Computed values

Compound; Space group; Case; Method; Result
SrCaNi8Sn4; I422; +2.4% biaxial strain in the (110) plane, other dimensions held; PET-OMat-S (machine-learned potential); "strain energy 13.31 meV per atom; avg. in-plane stress (+ = tension) 4.942 GPa"
Ca4MgCdP2As2; Cm; -0.5% biaxial strain in the (001) plane; GGA-PBEsol; "hole effective mass mh* harmonically averaged over directions 0.484 m0; strain energy 0.448 meV per atom; avg. in-plane stress (+ = tension) -0.535 GPa"
C2H6IAs; No. 61; -; PET-OMAD-S+D3(BJ) (machine-learned potential); volume 12.1 Å^3/atom
intermetallic Lu4FeZn3; No. 123; -; PET-OMat-S (machine-learned potential); K0 62 GPa